DFT results

Compound & Symmetry & Functional & Result \\
\hline
PdZn$_2$K$_3$F$_9$ & P-3m1, No. 164 & r2SCAN meta-GGA & nearest neighbours (Zn–F) 2.01 Å; nearest neighbours (Pd–F) 2.16 Å; nearest neighbours (K–F) 2.89 Å \\
La10Os2I15 & P-1 & HSE06 hybrid DFT & sizes of the largest moments within atomic spheres (Os) 0.12 μB \\